Computed values

r2SCAN meta-GGA gives tantalum tin carbide (Ta$_{3}$SnC$_{4}$) [Pm] a mean atomic volume of 13.9 Å³/atom. r2SCAN meta-GGA predicts that the Ti-Mo compound Ti$_{4}$Mo$_{3}$ [I4/mmm] (same cell size and shape as V$_{4}$Mo$_{3}$) has an average nearest-neighbor distance of 2.612 angstrom and a ⟨d$_{NN}$⟩ (Ti site, 8-fold coordination) of 2.667 angstrom. DFT (PBEsol) gives scandium nickel tin germanide (Sc$_{4}$Ni$_{6}$SnGe$_{3}$) [Pm] an average DOS within approximately ±0.4 eV of the Fermi level of 0.644 states/eV per atom. LAK gives Sn$_{2}$SeO$_{5}$ [P$\bar{4}$2$_{1}$c] (remark: doubtful: it includes the strain energy of another functional's geometry) a formation energy from the elements of -1.16 eV atom⁻¹. TASK gives the Ni-Co-Ga compound Ni$_{3}$Co$_{3}$Ga$_{2}$ [Pmmm] a total magnetic moment per atom of 0.70 Bohr magnetons per atom. mBEEF gives vanadium iron sulfide (V$_{4}$FeS$_{4}$) [I4/m] a total magnetic moment per atom of 0.18 Bohr magnetons per atom. r2SCAN meta-GGA gives Fe6Ga2N [P4/mmm] (remark: doubtful) a mean atomic volume of 11.7 Å³/atom. MACE-MPA-0 (machine-learned potential) predicts that L12 TaIr3 [Pm-3m] has a compression modulus of 392 GPa. DFT-LDA gives Ti4CoSe8 [C2/m] a total magnetic moment per atom of 0.07 Bohr magnetons per atom. HISS gives barium strontium iron oxide (Ba$_{2}$SrFe$_{3}$O$_{9}$) [P$\bar{3}$m1] (+2.25% shear, axes [11$\bar{2}$0] and [1$\bar{1}$00]) a calculated VBM–CBM gap of 0.00 eV. SCAN+rVV10 predicts that bismuth indium sulfide (BiInS$_{3}$) [R3m] has a CBM effective mass of 0.25 m_e. HSE06 hybrid DFT gives C$_{10}$H$_{10}$At$_{2}$N$_{2}$Pd [C2/m] (remark: doubtful) a direction-averaged hole mass m$_{h}$ (harmonic mean) of 0.574 m_e.